DFT results

| formula | symmetry | case | functional | remark | N(E) within ~0.4 eV of E_F [states/eV per atom] | degree of spin polarisation around E_F [%] | total spin magnetic moment of the cell [μB] | highest spin moment of any atom [μB] |
|---|---|---|---|---|---|---|---|---|
| D019 Mn3Ga | P63/mmc | Fe substituting for Ga, 1 in 6 | r2SCAN+rVV10 | not the ground state | 0.664 | -45.42 | 68.08 | 3.750 |